Simulation summary

α-tellurium(IV) oxide in No. 92, K_Te, dopant-favourable growth limit, (Δμ_K, Δμ_Te) = (-3.08, -0.97) eV with respect to the elements; r2SCAN with HSE06 band edges (remark: not checked against measurements); defect formation energy ΔH_D,q (q = +1, E_F = E_V) 2.12 eV; defect formation energy ΔH_D,q (q = 0, E_F = E_V) 3.71 eV; defect formation energy ΔH_D,q (q = -1, E_F = E_V) 4.88 eV; defect formation energy ΔH_D,q (q = -3, E_F = E_V) 7.96 eV; E_form (E_F at midgap) 1.71 eV
Mg3CdTe4 in P-43m, Ru on Cd's site, an ordered alloy, in the growth that favours it most, with chemical potentials relative to the elements of 0 eV for Ru and -0.41 eV for Cd; r2SCAN+rVV10 with HSE06 band edges (remark: not checked against measurements); defect formation energy ΔH_D,q (q = +2, E_F = E_V) 1.52 eV; defect formation energy ΔH_D,q (q = +1, E_F = E_V) 1.95 eV; defect formation energy ΔH_D,q (q = 0, E_F = E_V) 2.83 eV; defect formation energy ΔH_D,q (q = -1, E_F = E_V) 4.66 eV; defect formation energy ΔH_D,q (q = -2, E_F = E_V) 7.97 eV; E_form (E_F at midgap) 2.83 eV
sphalerite zinc telluride, Sc_Zn, dopant-favourable growth limit, (Δμ_Sc, Δμ_Zn) = (-2.03, -0.01) eV with respect to the elements; r2SCAN+rVV10 with HSE06 band edges + a polaron self-interaction correction (remark: not checked against measurements); defect formation energy ΔH_D,q (q = 0, E_F = E_V) 1.79 eV
zircon-type ZrSiO₄, Ca_Si, dopant-favourable growth limit, (Δμ_Ca, Δμ_Si) = (-5.95, -7.11) eV with respect to the elements; r2SCAN with HSE06 band edges (remark: not converged with the cell's size; an unsure finite-size correction; not checked against measurements); defect formation energy ΔH_D,q (q = +4, E_F = E_V) 2.50 eV
rhombohedral LaAlO3 in R-3c, Rh on La's site, in the growth that favours it most, with chemical potentials relative to the elements of -0.69 eV for Rh and -8.14 eV for La; r2SCAN with HSE06 band edges (remark: an unsure finite-size correction; not checked against measurements); defect formation energy ΔH_D,q (q = -4, E_F = E_V) 19.35 eV
luzonite Ga3AlAs4 in P-43m, Te on As's site, an ordered alloy, in the growth that favours it most, with chemical potentials relative to the elements of -0.89 eV for Te and -0.9 eV for As; r2SCAN with HSE06 band edges (remark: not checked against measurements); defect formation energy ΔH_D,q (q = +1, E_F = E_V) -0.33 eV; defect formation energy ΔH_D,q (q = -1, E_F = E_V) 3.51 eV; E_form (E_F at midgap) 0.50 eV
α-quartz germanium oxide, Au_Ge, using elemental reference phases for the atomic chemical potentials; HSE06 (remark: not checked against measurements); defect formation energy ΔH_D,q (q = -3, E_F = E_V) 21.65 eV
ordered In₀.₅Al₀.₅P in No. 115, Pt_Al, dopant-favourable growth limit, (Δμ_Pt, Δμ_Al) = (-1.34, -0.98) eV with respect to the elements; r2SCAN with HSE06 band edges (remark: the defect may not keep this charge in a larger cell; not checked against measurements); defect formation energy ΔH_D,q (q = +3, E_F = E_V) 2.34 eV
CuAu-ordered Ga₀.₅Al₀.₅As in No. 115, Nb_Ga, alloy with ordered site occupancies, growth conditions best suited to forming the defect, μ_Nb − μ_Nb(elemental) = -1.35 eV, μ_Ga − μ_Ga(elemental) = -0.67 eV; r2SCAN with HSE06 band edges (remark: not checked against measurements); defect formation energy ΔH_D,q (q = +2, E_F = E_V) 1.75 eV; defect formation energy ΔH_D,q (q = +1, E_F = E_V) 1.84 eV; defect formation energy ΔH_D,q (q = 0, E_F = E_V) 2.41 eV; defect formation energy ΔH_D,q (q = -2, E_F = E_V) 6.51 eV; E_form (E_F at midgap) 2.41 eV
Ge4SeS3 in P-1, Cr on Ge's site, an ordered alloy, on the 2i site with 2 S + 1 Se neighbours at a mean 2.48 Å, in the growth that favours it most, with chemical potentials relative to the elements of -1.76 eV for Cr and 0 eV for Ge; r2SCAN+rVV10 with HSE06 band edges (remark: not checked against measurements); defect formation energy ΔH_D,q (q = +1, E_F = E_V) 1.02 eV; defect formation energy ΔH_D,q (q = 0, E_F = E_V) 1.32 eV; defect formation energy ΔH_D,q (q = -1, E_F = E_V) 2.57 eV; E_form (E_F at midgap) 1.32 eV
HfZrO4 in P-1, C on O's site, an ordered alloy, on the 2i site with 1 Hf + 2 Zr + 1 O neighbours at a mean 2.20 Å, with the pure elements as reservoirs; HSE06 (remark: not checked against measurements); defect formation energy ΔH_D,q (q = +3, E_F = E_V) 0.02 eV
ordered GeSe₀.₇₅S₀.₂₅ in No. 2, Zn_Ge, ordered alloy, Wyckoff 2i, coordinated by 1 S and 2 Se at an average distance of 2.53 Å, most favourable growth limit, chemical potentials relative to the elemental phases of -1.35 eV (Zn) and 0 eV (Ge); r2SCAN+rVV10 with HSE06 band edges (remark: not checked against measurements); defect formation energy ΔH_D,q (q = 0, E_F = E_V) 0.92 eV; defect formation energy ΔH_D,q (q = -1, E_F = E_V) 2.50 eV; defect formation energy ΔH_D,q (q = -2, E_F = E_V) 3.27 eV; E_form (E_F at midgap) 0.92 eV
2H-molybdenum(IV) telluride, Ca_Mo, using elemental reference phases for the atomic chemical potentials; HSE06 (remark: a lower state may be missing; a hybrid suits this metal reservoir poorly; not checked against measurements); defect formation energy ΔH_D,q (q = -3, E_F = E_V) 3.41 eV
zinc-blende GaSb in F-43m, Pt on Ga's site, in the growth that favours it most, with chemical potentials relative to the elements of -1.32 eV for Pt and -0.28 eV for Ga; r2SCAN+rVV10 with HSE06 band edges (remark: an unsure finite-size correction; not checked against measurements); defect formation energy ΔH_D,q (q = 0, E_F = E_V) 2.31 eV; defect formation energy ΔH_D,q (q = -1, E_F = E_V) 2.54 eV; defect formation energy ΔH_D,q (q = -2, E_F = E_V) 3.32 eV; E_form (E_F at midgap) 2.10 eV
ceria (CeO2) in Fm-3m, interstitial Ni, in the growth that favours it most, with chemical potentials relative to the elements of 0 eV for Ni; r2SCAN with HSE06 band edges (remark: a lower state may be missing; not checked against measurements); defect formation energy ΔH_D,q (q = +3, E_F = E_V) -3.32 eV; defect formation energy ΔH_D,q (q = +2, E_F = E_V) -2.45 eV; defect formation energy ΔH_D,q (q = +1, E_F = E_V) -0.31 eV; defect formation energy ΔH_D,q (q = 0, E_F = E_V) 2.83 eV; E_form (E_F at midgap) 1.18 eV
inverse spinel dizinc stannate in No. 91, Re_Zn, 4a site, 6-fold coordinated by O, average neighbour distance 2.13 Å, at the chemical potentials giving the lowest formation energy, μ_Re = 0 eV and μ_Zn = -0.82 eV referenced to the elements; r2SCAN with HSE06 band edges (remark: an unsure finite-size correction; not checked against measurements); defect formation energy ΔH_D,q (q = +4, E_F = E_V) -5.76 eV; defect formation energy ΔH_D,q (q = +3, E_F = E_V) -5.14 eV
cristobalite-like germanium(IV) selenide in No. 122, Co_Ge, dopant-favourable growth limit, (Δμ_Co, Δμ_Ge) = (-0.5, -0.27) eV with respect to the elements; r2SCAN+rVV10 with HSE06 band edges (remark: the defect may not keep this charge in a larger cell; not checked against measurements); defect formation energy ΔH_D,q (q = +2, E_F = E_V) 1.50 eV
alpha-MoO3 in Pnma, Se on O's site, on the 4c site with 1 Mo neighbours at a mean 1.67 Å, in the growth that favours it most, with chemical potentials relative to the elements of 0 eV for Se and -1.59 eV for O; r2SCAN+rVV10 with HSE06 band edges (remark: a lower state may be missing; not checked against measurements); defect formation energy ΔH_D,q (q = 0, E_F = E_V) 1.75 eV
tetragonal BaTiO3 in P4mm, Cu on Ti's site, in the growth that favours it most, with chemical potentials relative to the elements of -0.47 eV for Cu and -8.88 eV for Ti; r2SCAN with HSE06 band edges (remark: the perfect host is probably unstable at 0 K; not checked against measurements); defect formation energy ΔH_D,q (q = 0, E_F = E_V) 1.98 eV; E_form (E_F at midgap) 0.19 eV
zinc-blende ZnSe, I_Se, dopant-favourable growth limit, (Δμ_I, Δμ_Se) = (-1.06, -1.7) eV with respect to the elements; r2SCAN with HSE06 band edges + a hydrogenic model with r2SCAN's band mass (remark: not checked against measurements); defect formation energy ΔH_D,q (q = 0, E_F = E_V) 1.42 eV
ordered Ga₀.₈₇₅Al₀.₁₂₅As in No. 216, Ta_Al, alloy with ordered site occupancies, growth conditions best suited to forming the defect, μ_Ta − μ_Ta(elemental) = -0.51 eV, μ_Al − μ_Al(elemental) = -0.49 eV; r2SCAN with HSE06 band edges (remark: not checked against measurements); defect formation energy ΔH_D,q (q = +2, E_F = E_V) 1.80 eV; defect formation energy ΔH_D,q (q = +1, E_F = E_V) 2.03 eV; defect formation energy ΔH_D,q (q = 0, E_F = E_V) 2.63 eV; E_form (E_F at midgap) 2.63 eV
magnesium aluminum oxide spinel, Ir_Mg, dopant-favourable growth limit, (Δμ_Ir, Δμ_Mg) = (0, -4.82) eV with respect to the elements; r2SCAN with HSE06 band edges (remark: an unsure finite-size correction; not checked against measurements); defect formation energy ΔH_D,q (q = +4, E_F = E_V) -2.05 eV; defect formation energy ΔH_D,q (q = +3, E_F = E_V) -2.46 eV; defect formation energy ΔH_D,q (q = -3, E_F = E_V) 21.98 eV
wurtzite CdS in P63mc, Gd on Cd's site, in the growth that favours it most, with chemical potentials relative to the elements of -3.68 eV for Gd and 0 eV for Cd; r2SCAN+rVV10 with HSE06 band edges + a hydrogenic model with r2SCAN's band mass (remark: the guest's 4f shell is frozen; not checked against measurements); defect formation energy ΔH_D,q (q = 0, E_F = E_V) 1.45 eV
ordered Ga₀.₅Al₀.₅Sb in No. 115, H_Sb, alloy with ordered site occupancies, growth conditions best suited to forming the defect, μ_H − μ_H(elemental) = -0.71 eV, μ_Sb − μ_Sb(elemental) = -0.41 eV; r2SCAN+rVV10 with HSE06 band edges (remark: not checked against measurements); defect formation energy ΔH_D,q (q = +2, E_F = E_V) 2.72 eV; defect formation energy ΔH_D,q (q = +1, E_F = E_V) 3.10 eV; defect formation energy ΔH_D,q (q = 0, E_F = E_V) 3.24 eV; defect formation energy ΔH_D,q (q = -1, E_F = E_V) 4.07 eV; defect formation energy ΔH_D,q (q = -2, E_F = E_V) 4.60 eV; E_form (E_F at midgap) 3.24 eV
2H-WS2 in P63/mmc, interstitial Mo, with the pure elements as reservoirs; HSE06 (remark: a lower state may be missing; a hybrid suits this metal reservoir poorly; not checked against measurements); defect formation energy ΔH_D,q (q = +2, E_F = E_V) 3.19 eV; defect formation energy ΔH_D,q (q = 0, E_F = E_V) 4.88 eV; defect formation energy ΔH_D,q (q = -1, E_F = E_V) 6.26 eV
wurtzite indium(III) nitride, Ir_In, growth conditions Δμ_Ir = -1.17 eV and Δμ_In = 0 eV, measured from the elemental solids or gases; r2SCAN with HSE06 band edges + a hydrogenic model with r2SCAN's band mass (remark: an unsure finite-size correction; not checked against measurements); defect formation energy ΔH_D,q (q = +1, E_F = E_V) 2.79 eV; defect formation energy ΔH_D,q (q = 0, E_F = E_V) 3.46 eV
rutile magnesium difluoride, Be_Mg, dopant-favourable growth limit, (Δμ_Be, Δμ_Mg) = (-8.34, -9.34) eV with respect to the elements; r2SCAN with HSE06 band edges (remark: not checked against measurements); defect formation energy ΔH_D,q (q = 0, E_F = E_V) 1.29 eV; E_form (E_F at midgap) 1.29 eV
Si2CN4 in Aea2, interstitial Cr, with chemical potentials relative to the elements of -1.75 eV for Cr; r2SCAN with HSE06 band edges (remark: a lower state may be missing; the host itself is unstable; the chemical potentials are unsure; an unsure finite-size correction; not checked against measurements); defect formation energy ΔH_D,q (q = +3, E_F = E_V) -1.43 eV; defect formation energy ΔH_D,q (q = +2, E_F = E_V) -1.38 eV; defect formation energy ΔH_D,q (q = -3, E_F = E_V) 17.76 eV; defect formation energy ΔH_D,q (q = -4, E_F = E_V) 23.43 eV
Al₇BN₈ in No. 8, W_B, alloy with ordered site occupancies, growth conditions best suited to forming the defect, μ_W − μ_W(elemental) = 0 eV, μ_B − μ_B(elemental) = -1.72 eV; r2SCAN with HSE06 band edges (remark: not converged with the cell's size; the host itself is unstable; the chemical potentials are unsure; not checked against measurements); defect formation energy ΔH_D,q (q = -3, E_F = E_V) 16.11 eV
cubic Sc2O3 in Ia-3, interstitial Pd, in the growth that favours it most, with chemical potentials relative to the elements of 0 eV for Pd; r2SCAN with HSE06 band edges (remark: a lower state may be missing; not checked against measurements); defect formation energy ΔH_D,q (q = +2, E_F = E_V) -0.50 eV; defect formation energy ΔH_D,q (q = +1, E_F = E_V) 1.79 eV; defect formation energy ΔH_D,q (q = 0, E_F = E_V) 4.68 eV; E_form (E_F at midgap) 4.63 eV
rhombohedral bismuth triselenide, Moᵢ, at the chemical-potential limit giving the lowest formation energy, Δμ(Mo) = -0.8 eV (elemental reference); r2SCAN+rVV10 with HSE06 band edges (remark: a lower state may be missing; not checked against measurements); defect formation energy ΔH_D,q (q = +4, E_F = E_V) 0.35 eV; defect formation energy ΔH_D,q (q = +3, E_F = E_V) 0.15 eV; E_form (E_F at midgap) 1.37 eV
tetragonal zirconium oxide, Er_Zr, using elemental reference phases for the atomic chemical potentials; HSE06 (remark: a hybrid suits this metal reservoir poorly; the guest's 4f shell is frozen; not checked against measurements); defect formation energy ΔH_D,q (q = +1, E_F = E_V) 0.59 eV